DFT results

1. Sn2BiSbTe5 (space group P1), P1 order with 67% unlike pairs: TASK reflectance (589 nm) 57.45 %, optical constant n at 589 nm 4.029, optical constant k at λ = 589 nm 3.547, optical constant n at 193 nm 0.902, optical constant k at λ = 193 nm 1.212
2. AgCu2GaS4 (space group Pmn21), -1% uniaxial strain along [001]: DFT (PBEsol) reflectance (589 nm) 4.897 %, optical constant n at 589 nm 1.457, optical constant k at λ = 589 nm 0.302, optical constant n at 193 nm 2.266, optical constant k at λ = 193 nm 1.549
3. hexagonal Mn5Co (space group P-62m), +4.5% [0001]/[11-20] shear strain: r2SCAN meta-GGA reflectance (589 nm) 71.95 %, optical constant n at 589 nm 4.902
4. tetragonal Ca2Mg5Si3 (space group P4mm), using the Sr2Mg5Si3 cell parameters: DFT (PBEsol) reflectance (589 nm) 57.60 %, optical constant n at 589 nm 3.700, optical constant k at λ = 589 nm 3.580, optical constant n at 193 nm 0.462, optical constant k at λ = 193 nm 1.810
5. monoclinic Hf2CN (space group C2/m): N12 reflectance (589 nm) 35.35 %, optical constant n at 589 nm 1.238, optical constant k at λ = 589 nm 1.628, optical constant n at 193 nm 2.505, optical constant k at λ = 193 nm 1.987
6. AgAlO2 (space group P63/mmc), +1.2% biaxial strain in the (11-20) plane: HSE06+BSE reflectance (589 nm) 17.87 %, optical constant n at 589 nm 2.464
7. rhombohedral Ga4AlN2As3 (space group R3m), at 10 GPa: r2SCAN meta-GGA reflectance (589 nm) 24.90 %, optical constant n at 589 nm 2.986, optical constant k at λ = 589 nm 0.133, optical constant n at 193 nm 1.893, optical constant k at λ = 193 nm 2.786
8. cubic PbNbO3 (space group Pm-3m), using the PbTiO3 cell parameters: r2SCAN meta-GGA reflectance (589 nm) 64.05 %, optical constant n at 589 nm 0.367, optical constant k at λ = 589 nm 1.487, optical constant n at 193 nm 2.576, optical constant k at λ = 193 nm 1.717
9. tetragonal MgZnSiAl2 (space group I4mm), uniaxial [110] strain of +2%: r2SCAN meta-GGA reflectance (589 nm) 55.38 %, optical constant n at 589 nm 5.475, optical constant k at λ = 589 nm 2.675, optical constant k at λ = 193 nm 2.269
10. TiSnPtSe6 (space group P3m1): r2SCAN+D3(BJ) reflectance (589 nm) 44.48 %, optical constant n at 589 nm 3.772, optical constant k at λ = 589 nm 2.098, optical constant n at 193 nm 2.307, optical constant k at λ = 193 nm 2.015
11. tetragonal Sc2Cu2Ga (space group P4/mbm): r2SCAN meta-GGA reflectance (589 nm) 53.82 %, optical constant n at 589 nm 2.626, optical constant k at λ = 589 nm 3.098, optical constant n at 193 nm 1.256, optical constant k at λ = 193 nm 1.970
12. tetragonal Ge2SiN4 (space group I-42d), uniaxial [001] strain of +1%: G0W0+BSE reflectance (589 nm) 14.46 %, optical constant n at 589 nm 2.228
13. WMn2Ge (space group P4/mmm), +0.75% biaxial strain in the (001) plane: DFT (PBEsol) reflectance (589 nm) 62.76 %, optical constant n at 589 nm 3.889, optical constant k at λ = 589 nm 4.228, optical constant n at 193 nm 1.564, optical constant k at λ = 193 nm 2.841
14. rhombohedral Hf2ZrN2 (space group R3m), at 10 GPa: LAK reflectance (589 nm) 48.96 %, optical constant n at 589 nm 2.706, optical constant k at λ = 589 nm 2.734, optical constant n at 193 nm 2.366, optical constant k at λ = 193 nm 1.378
15. WO2 (space group Pbcn), on the lattice of SnO2: SCAN+rVV10 reflectance (589 nm) 43.47 %, optical constant n at 589 nm 3.183, optical constant k at λ = 589 nm 2.242, optical constant n at 193 nm 1.914, optical constant k at λ = 193 nm 1.067
16. tetragonal Cu3AgIn5 (space group I-4m2): r2SCAN meta-GGA reflectance (589 nm) 72.43 %, optical constant n at 589 nm 1.926, optical constant k at λ = 589 nm 4.402, optical constant n at 193 nm 0.636, optical constant k at λ = 193 nm 1.734
17. tetragonal HgSn2Se3 (space group I4/mmm): TASK reflectance (589 nm) 49.45 %, optical constant n at 589 nm 4.243, optical constant k at λ = 589 nm 2.466, optical constant n at 193 nm 1.091, optical constant k at λ = 193 nm 1.674
18. hexagonal CdSc2HfO6 (space group P-6m2): mBEEF reflectance (589 nm) 11.00 %, optical constant n at 589 nm 1.992, optical constant k at λ = 589 nm 0.024, optical constant n at 193 nm 2.317, optical constant k at λ = 193 nm 1.139
19. Ir4AgGa3 (space group P4/mmm): SCAN+rVV10 reflectance (589 nm) 46.98 %, optical constant n at 589 nm 3.159, optical constant k at λ = 589 nm 2.556, optical constant n at 193 nm 2.315, optical constant k at λ = 193 nm 2.008
20. chromium gallium carbide MAX phase, -3% (0001) biaxial strain: DFT (PBEsol) reflectance (589 nm) 45.44 %, optical constant n at 589 nm 4.276, optical constant k at λ = 589 nm 1.874, optical constant n at 193 nm 1.725, optical constant k at λ = 193 nm 3.403
21. Fe4AlSi3 (space group P4/mmm), -2.4% biaxial strain in the (100) plane: LAK reflectance (589 nm) 39.62 %, optical constant n at 589 nm 3.881, optical constant k at λ = 589 nm 1.373, optical constant n at 193 nm 3.368, optical constant k at λ = 193 nm 1.675
22. monoclinic In2ZnSiO4 (space group C2/m), +3% (001) biaxial strain: r2SCAN meta-GGA reflectance (589 nm) 40.45 %, optical constant n at 589 nm 2.913, optical constant k at λ = 589 nm 2.063, optical constant n at 193 nm 1.499, optical constant k at λ = 193 nm 0.912
23. tetragonal Cu5S4Te (space group I-4): r2SCAN meta-GGA reflectance (589 nm) 80.01 %, optical constant n at 589 nm 0.310, optical constant k at λ = 589 nm 2.120, optical constant n at 193 nm 2.008, optical constant k at λ = 193 nm 1.820
24. hexagonal MoReS4 (space group P-6m2): rMS-RPBEl reflectance (589 nm) 36.13 %, optical constant n at 589 nm 3.897, optical constant k at λ = 589 nm 0.651, optical constant n at 193 nm 1.887, optical constant k at λ = 193 nm 2.362
25. tetragonal PICl6 (space group P-421m): r2SCAN+D4 reflectance (589 nm) 12.07 %, optical constant n at 589 nm 2.065, optical constant k at λ = 589 nm 0.000, optical constant n at 193 nm 1.688, optical constant k at λ = 193 nm 0.100
26. AlB2N2Sb (space group P3m1): OFR2 reflectance (589 nm) 13.94 %, optical constant n at 589 nm 1.808, optical constant k at λ = 589 nm 0.720, optical constant n at 193 nm 3.171, optical constant k at λ = 193 nm 2.159
27. cubic Sn3InN (space group Pm-3m): DFT (PBEsol) reflectance (589 nm) 79.66 %, optical constant n at 589 nm 2.308, optical constant k at λ = 589 nm 5.869, optical constant n at 193 nm 0.563, optical constant k at λ = 193 nm 2.064
28. trigonal YV2O6 (space group P-31m): r2SCAN meta-GGA reflectance (589 nm) 21.43 %, optical constant n at 589 nm 2.724, optical constant k at λ = 589 nm 0.022, optical constant n at 193 nm 2.379, optical constant k at λ = 193 nm 1.628
29. LaCo2SiN (space group Cmcm): DFT (PBEsol) reflectance (589 nm) 52.99 %, optical constant n at 589 nm 2.729, optical constant k at λ = 589 nm 3.052, optical constant n at 193 nm 1.887, optical constant k at λ = 193 nm 1.756
30. tetragonal Ta4FeP (space group P4/mcc), -1.2% (001) biaxial strain: r2SCAN meta-GGA reflectance (589 nm) 53.62 %, optical constant n at 589 nm 4.223, optical constant k at λ = 589 nm 3.024, optical constant n at 193 nm 1.901, optical constant k at λ = 193 nm 2.345
31. tetragonal La5CoSn (space group P4/mmm), -2.4% (001) biaxial strain: r2SCAN meta-GGA reflectance (589 nm) 58.75 %, optical constant n at 589 nm 2.706, optical constant k at λ = 589 nm 3.536, optical constant n at 193 nm 0.851, optical constant k at λ = 193 nm 2.100
32. trigonal Hf2TiSe3Te3 (space group P3m1): rev-vdW-DF2 (remark: doubtful) reflectance (589 nm) 42.46 %, optical constant k at λ = 589 nm 2.158